* Ti4SSe6Te (P3m1): PBE+D3(BJ) ΔEf -1.10 eV per atom
* intermetallic PdAuSn8 (C222, no. 21): DFT (r2SCAN) (remark: doubtful: it includes the strain energy of another functional's geometry) ΔEf -0.07 eV per atom
* InGa3AlPAs4 (Cm, no. 8): DFT (PBEsol) ΔEf -0.32 eV per atom
* SnSiS2F2 (Pmn21, no. 31): PET-MAD-S 1.6 (machine-learned potential) (remark: doubtful: it includes the strain energy of another functional's geometry) ΔEf -1.52 eV per atom
* gold bismuth tin oxide AuBiSn2O6 (Pmm2, no. 25): MACE-MPA-0 (machine-learned potential) ΔEf -1.20 eV per atom
* ZrTiGe2O8 (Immm, no. 71): DFT (PBE) ΔEf -2.34 eV per atom
* Li5TiNAs2 (P4/mmm, no. 123): DFT (LDA) ΔEf -0.84 eV per atom
* intermetallic Ru2IrAg (C2/m, no. 12): TPSS (remark: doubtful: it includes the strain energy of another functional's geometry) ΔEf 0.40 eV per atom
* antiperovskite CdCNi3 (Pm-3m): MACE-MPA-0 (machine-learned potential) ΔEf 0.03 eV per atom
* As2Te3, two-dimensional crystal: revPBE+D3 ΔEf 0.12 eV per atom
* In3P2As (P3m1, no. 156): PBE+D3 ΔEf -0.25 eV per atom
* hafnium vanadium nitride HfVN2 (Imm2, no. 44): PET-OMat-S (machine-learned potential) ΔEf -1.28 eV per atom
* vanadium cadmium nitride V3CdN (Pm-3m, no. 221): DFT (PBE) ΔEf -0.37 eV per atom
* WMoS2Se2 (Pm, no. 6): PET-MAD-S 1.6 (machine-learned potential) (remark: doubtful: it includes the strain energy of another functional's geometry) ΔEf -0.80 eV per atom
* Cu2CoCrO4 (C2/m): PBE+U ΔEf -1.30 eV per atom
* Sr2Hg4CdSn (R-3m): WC (remark: doubtful: it includes the strain energy of another functional's geometry) ΔEf -0.47 eV per atom
* Ga6AsSb5 (Cm, no. 8): rSCAN (remark: doubtful: it includes the strain energy of another functional's geometry) ΔEf -0.25 eV per atom
* BaSrZrNbO6 (F-43m): DFT (PBEsol) ΔEf -3.14 eV per atom
* intermetallic NiCu2Be (P4/mmm, no. 123): MACE-MPA-0 (machine-learned potential) ΔEf -0.09 eV per atom
* calcium zinc phosphide Ca2ZnP2 (I4/mmm, no. 139): PET-OMAD-S (machine-learned potential) ΔEf -0.85 eV per atom
* NaBiZrTiO6 (Cm, no. 8): DFT (r2SCAN) ΔEf -2.66 eV per atom
* Li2Ge2O5 (Ccc2, no. 37): DFT (r2SCAN) (remark: doubtful: it includes the strain energy of another functional's geometry) ΔEf -2.04 eV per atom
* Ta2Mo2SSe7 (P3m1, no. 156): DFT (PBE) (remark: doubtful: it includes the strain energy of another functional's geometry) ΔEf -0.76 eV per atom
* scandium aluminum nitride Sc5Al2N7 (R-3m, no. 166): PET-OMAD-S+D3(BJ) (machine-learned potential) ΔEf -1.97 eV per atom